Computed values

| compound | case | functional | remark | ΔE‡ from the separately adsorbed reactants [eV] | activation barrier for the back reaction starting from separately adsorbed products [eV] |
|---|---|---|---|---|---|
| the reaction CH3OH* + Cl* → CH3O* + HCl* on Rh(211) precovered with 5.6 Cl per nm² | 1.07 nm² cell | optB88-vdW//rev-vdW-DF2 | the same calculation in rev-vdW-DF2 missed its lab check on clean surfaces' barriers | 0.99 | 0.15 |